triclinic W$_{2}$NiLi$_{2}$O$_{8}$ [P$\bar{1}$, No. 2] (+2% (010) biaxial strain, out-of-plane dimension fixed) was studied in PET-OMat-S (machine-learned potential), where its E(ε) − E(0) equals 6.898 meV/atom and its average in-plane normal stress (+ tensile, − compressive) equals 4.838 GPa.
orthorhombic GaAlSc$_{3}$N$_{5}$ [Imm2, No. 44] (ε$_{biax}$ = +2.25% in the (010) plane) was studied in DFT-HSE06, where its theoretical band gap equals 1.9 eV.
monoclinic VTaO$_{5}$ [P2/m, No. 10] was studied in DFT-PBE, where its theoretical band gap equals 0.6 eV.
Within DFT-PBEsol, monoclinic Al$_{3}$Ga$_{2}$InP$_{6}$ [Cm, No. 8] (-1.6% axial strain in the [001] direction) is found to have a longest center-to-vertex distance in the P coordination polyhedron of 2.526 Å and a mean strain normal to the load axis of 0.546 %.